Within ωB97X-D3(BJ), gaseous TaF5(OH2)⁻ (doublet, anion of: aquapentafluorotantalum) is found to have a largest fluorine–tantalum–oxygen bond angle of 162 deg.